DFT results

fcc Cu Σ3(111)[1-10] symmetric tilt GB (coherent twin) with W solute, substituting for Cu, 1.51 solute atoms per nm²
functional: r2SCAN
remark: the solute's site lies off the boundary plane
minimum W-Cu distance: 2.56 Å
Bader-analysis charge state of the tungsten solute (negative = electrons gained): 0.59 e
grain boundary expansion relative to the clean boundary, measured along the boundary normal: 0.04 Å